Computed values

Compound & Symmetry & Theory & Result \\
\hline
Pr3BiO7 & Cmcm & r²SCAN & d_NN(Bi–O) 2.09 Å; d_NN(Pr–O) 2.34 Å \\
SrRhGa4 & Cmcm & r²SCAN & d_NN(Rh–Ga) 2.44 Å; shortest Ga–Ga bond length 2.63 Å; d_NN(Sr–Ga) 3.09 Å \\
lanthanum platinum germanide (La2PtGe6) & #12 & r²SCAN & shortest Ge–Ge bond length 2.49 Å; d_NN(Pt–Ge) 2.55 Å; d_NN(La–Ge) 3.13 Å \\
AcRbGeO4 & #11 & r²SCAN & d_NN(Ge–O) 1.75 Å; d_NN(Ac–O) 2.51 Å; d_NN(Rb–O) 2.96 Å \\
CaW2Al4 intermetallic & #139 & r²SCAN & shortest Al–Al bond length 2.64 Å; shortest W–W bond length 2.66 Å; d_NN(Ca–Al) 2.90 Å \\
ClO2SbF6 & #13 & r2SCAN+rVV10 & d_NN(Cl–O) 1.41 Å; d_NN(Sb–F) 1.88 Å \\
In2SiF6 & P63mc & r²SCAN & d_NN(Si–F) 1.70 Å; d_NN(In–F) 2.80 Å \\
SbAsTe3 & #62 & r2SCAN+rVV10 & d_NN(As–Te) 2.79 Å; d_NN(Sb–Te) 2.83 Å \\
SrLa5In6 & Immm & r²SCAN & d_NN(La–In) 3.39 Å; d_NN(Sr–In) 3.48 Å \\
C10H12Co2N2O10 & #14 & r2SCAN+rVV10 & d_NN(H–O) 0.98 Å; d_NN(H–C) 1.08 Å; d_NN(C–O) 1.25 Å; d_NN(N–C) 1.34 Å; d_NN(Co–O) 2.05 Å \\
SrHg3 intermetallic & #194 & r²SCAN & shortest Hg–Hg bond length 3.18 Å; d_NN(Sr–Hg) 3.36 Å \\
BiBa6Se2I3 & #12 & r2SCAN+rVV10 & d_NN(Ba–Se) 3.27 Å; d_NN(Ba–Bi) 3.39 Å; d_NN(Ba–I) 3.52 Å \\
nickel palladium antimonide (NiPd6Sb) & #12 & r²SCAN & d_NN(Ni–Pd) 2.62 Å; shortest Pd–Pd bond length 2.67 Å; d_NN(Pd–Sb) 2.70 Å \\
ZrGeTe3Se & #36 & r2SCAN+rVV10 & d_NN(Te–Se) 2.55 Å; d_NN(Ge–Te) 2.66 Å; d_NN(Zr–Se) 2.79 Å \\
C14H9Cl2N3O3S & #2 & r2SCAN+rVV10 & d_NN(C–S) 1.66 Å; d_NN(C–Cl) 1.72 Å \\
cesium manganese aluminum telluride (Cs2MnAlTe4) & #70 & r2SCAN+rVV10 & d_NN(Al–Te) 2.62 Å; d_NN(Mn–Te) 2.65 Å; d_NN(Cs–Te) 3.96 Å \\